Computed values

compound  symmetry  system  theory  remark  surface energy [J/m²]
trigonal Te  P3121  (0001) surface, 9.9 Å film  DFT (LDA)  doubtful: it includes the strain energy of another functional's geometry  0.46